DFT results

Within PET-MAD, on structures that it relaxed and DFT didn't, the (11-21) surface of ScMnSi (P-62m, #189) (remark: on the MnSi side of (11−21), with the saddle 0.12 eV below the gas) is found to have an energy barrier for dissociating gaseous CH4 on the surface from a machine learning force field (MLFF), with structures optimised by the same model of 0.00 eV.